{"compound": "InGaZnO4", "space_group": "P2/m, no. 10", "system": "nearest-neighbor V_Ga–H_i pair, Ga and Zn ordered in rows, charge -2, atom: Zn with 5 O at 1.96 to 2.09 Å, 3.0 Å from the defect", "method": "r2SCAN meta-GGA", "ground-state q_Bader(Zn) [e]": 1.34, "defect-induced change in the Bader charge on zinc [e]": 0.01}
{"compound": "wurtzite ZnO", "space_group": "P63mc, no. 186", "system": "nearest-neighbor Cu_Zn–Sn_Zn pair, charge state +1", "method": "r2SCAN meta-GGA", "Zn Bader charge (one atom, 3.7 Å from the defect center) [e]": 1.27, "mean Bader charge per atom for 2 Zn atoms lying 3.9 Å from the defect center [e]": 1.27, "mean Bader charge per atom for 2 Zn atoms lying 4.0 Å from the defect center [e]": 1.27, "mean Bader charge per atom for 2 Zn atoms lying 4.3 Å from the defect center [e]": 1.27, "O Bader charge (one atom, 4.3 Å from the defect center) [e]": -1.27, "mean Bader charge per atom for 2 Zn atoms lying 4.7 Å from the defect center [e]": 1.28}
{"compound": "clean β-Si3N4(0001) slab", "system": "Zn atom (in C2H5Zn; bonded to C, and to 3 N and Si of the surface) of reacted ZnEt2 (split into C2H5Zn (on N and Si) and C2H5 (on Si)), surface coverage 0.67 nm⁻²", "method": "r2SCAN on r2SCAN+rVV10 geometries", "remark": "the surface is metastable, as it has a lower form; other products may be lower; less sure, as electrons probably drifted into a level that the hole pulls down", "Bader charge of Zn with the core hole (hole charge included) [e]": 1.61, "Bader electron gain ΔN of the adsorbate in response to core ionization (overestimates the transferred charge)": 0.44}
{"compound": "interstitially incorporated Zn in amorphous AlN", "system": "charge state +2, averaged over the lowest-energy site in each cell", "method": "r2SCAN meta-GGA", "remark": "a learned potential made the glass", "QTAIM charge of Zn [e]": 0.98, "total spin magnetic moment [Bohr magnetons]": 0}